Simulation summary

Task: estimate the HSE06 result for the V(La)–Si(La) center in A-La2O3 (charge state -1, total spin 1/2, approximate point group C1) (remark: this charge is never the stable one).
Answer: net spin on all the La atoms -0.02 electrons, net spin on all the O atoms 1.02 electrons and net spin on all the Si atoms 0.00 electrons